Calculated properties

Q: What does LAK on r²SCAN geometries give for an O atom (bonded to 1 In, 1 Ga and 2 Zn at 1.85 to 2.51 Å) in amorphous InGaZnO4 with a low mass density of 5.24 g cm⁻³ (pristine structure from quench run 6) (remark: such values missed their lab check; a learned potential made the glass)?
A: The quadrupole coupling C_Q of ¹⁷O is 1.44 MHz.